1. silanol-terminated alpha-quartz SiO2 (0001) surface, 9.7 OH nm⁻², all geminal, etch step (*O)2Si(OH)2 + HF(g) + HF(g) → (*O)SiF(OH)2 + *OH + HF(g) (HF breaking the Si-O back bond, with a second HF as the proton's relay), 1.44 nm² cell: r²SCAN+rVV10 (remark: the saddle covers only a later part of the step) lower bound on ν‡, the imaginary frequency at the saddle point 108 cm^-1